Calculations on the (311) surface of Sc6In2O [Fm-3m] with r²SCAN yield a surface energy of 1.4 J/m2.
With HSE06, we obtain for Ga2 O7 Si2 [C2/c] (remark: without LO-TO splitting) a highest phonon wavenumber at q = 0 (without LO–TO splitting) of 1121 1/cm.